{"compound": "YCu3O3", "space_group": "No. 52", "method": "r2SCAN", "volume [Å³ per atom]": 13.4}
{"compound": "FeGeTe3", "space_group": "No. 148", "method": "r²SCAN+rVV10", "volume [Å³ per atom]": 27.4}
{"compound": "ZnGaSnSb3", "space_group": "No. 8", "method": "r²SCAN+rVV10", "volume [Å³ per atom]": 30.2}
{"compound": "Cs4Cu5ZnHf2F24", "space_group": "No. 12", "method": "r²SCAN+U", "density [g/cm³]": 4.74, "energy above competing phases [meV/atom]": 5}
{"compound": "TaRu", "space_group": "No. 10", "method": "r2SCAN", "shear modulus [GPa]": 99, "Young's modulus [GPa]": 264, "measured": "TaRu (L1_0, P4/mmm): Young's modulus 250 GPa"}
{"compound": "Nb2Cr4C3", "space_group": "No. 38", "method": "r2SCAN", "largest atomic moment [μB]": 2.72, "magnetisation [T]": 0.00, "size of the spin polarisation at Fermi level [%]": 0.00}
{"compound": "Ge2N", "space_group": "No. 1", "method": "r2SCAN", "density [g/cm³]": 5.29, "energy above competing phases [meV/atom]": 80, "cohesive energy [eV/atom]": 4.20}
{"compound": "NaLiAlGe", "space_group": "P-3m1", "system": "start: HSE06", "method": "G0W0@HSE06 with spin-orbit coupling", "margin of the class by G0W0 [eV]": 0.74, "inversion energy by G0W0 (negative if inverted) [eV]": 0.74, "lasting inversion energy by G0W0 [eV]": 0.74}
{"compound": "Mn3CrO6", "space_group": "No. 206", "system": "transition: either", "method": "HSE06 fit to orders", "Curie-Weiss temperature by the fit to orders in HSE06 [K]": 23}
{"compound": "BaSrCa2Si2", "space_group": "Pmn21", "system": "(012) surface", "method": "r2SCAN", "remark": "may be polar", "surface energy [J/m²]": 0.74}
{"compound": "Sr3ZrO5", "space_group": "Pnma", "method": "r2SCAN", "formation energy [eV per atom]": -3.24}
{"compound": "Be3Sb2P4", "space_group": "P21/m", "method": "r²SCAN+rVV10", "magnetic moment [μB per atom]": 0.00}
{"compound": "Sc3InSe4", "space_group": "Cmmm", "method": "r²SCAN+rVV10", "magnetic moment [μB per atom]": 0.00}
{"compound": "RbInGeCl6", "space_group": "No. 14", "method": "r2SCAN", "magnetic moment [μB per atom]": 0.00}
{"compound": "CuRh(SO4)2", "space_group": "No. 12", "method": "r2SCAN", "formation energy [eV per atom]": -1.14}
{"compound": "Sc2ZrFe2Ru4Sb3", "space_group": "No. 139", "method": "PBEsol", "bulk modulus [GPa]": 194}
{"compound": "Ag3B7O13Br", "space_group": "No. 219", "method": "HSE06", "computed band gap [eV]": 1.41}
{"compound": "FeO2", "space_group": "No. 122", "method": "r²SCAN+U", "shear modulus [GPa]": 18, "Young's modulus [GPa]": 42}
{"compound": "Y5B", "space_group": "No. 14", "method": "r2SCAN", "density [g/cm³]": 4.38, "energy above competing phases [meV/atom]": 22, "states at Fermi level [per eV per atom]": 0.77}
{"compound": "cubic ZrOS", "system": "(110) slab", "method": "r²SCAN+rVV10", "surface energy [J/m²]": 1.16}
{"compound": "Pb3Ru2O8", "space_group": "No. 5", "method": "r2SCAN", "volume [Å³ per atom]": 14.5}
{"compound": "HfO(CO3)", "space_group": "P21/c", "system": "no spin", "method": "r²SCAN+rVV10", "density [g/cm³]": 6.01, "cohesive energy [eV/atom]": 6.84}
{"compound": "CuAuO(SeO3)", "space_group": "No. 2", "method": "r²SCAN+rVV10", "volume [Å³ per atom]": 14.0}
{"compound": "AlTiSe3", "space_group": "No. 19", "method": "r²SCAN+U+rVV10", "remark": "the magnetic order is undecided", "magnetic moment [μB per atom]": 0.00}